Computed values

Within HSE, a F–Zn defect pair (F(O)–Zn(Al)) in alpha-Al2O3 (charge -1, spin 1/2, about C1 symmetry, nucleus: Al with 5 O at 1.81 to 2.02 Å and 1 F at 2.10 Å, 2.84 Å from the atom with the most spin) (remark: this charge is never the stable one) is found to have an e²qQ/h of ²⁷Al of -5.99 MHz, a η_Q of 0.66, a Voronoi atomic spin population ρ of 0.034 electrons, a l = 0 projected spin population in the atom's PAW sphere of 0.006 electrons, a spin-up minus spin-down p occupation in the atom's PAW sphere of 0.006 electrons and a d-projected spin magnetization within the atom's PAW sphere of 0.003 electrons.
Within r²SCAN on HSE06 geometries, Y on Al's site next to a vacancy of Al in wurtzite AlN [P63mc] (charge 0, spin 3/2, about Cs symmetry, nucleus: Al with 4 N at 1.87 to 1.89 Å, 1.89 Å from the atom with the most spin, mean of 2 alike) is found to have an e²qQ/h of ²⁷Al of 3.74 MHz and a Voronoi atomic spin population ρ of 0.001 electrons.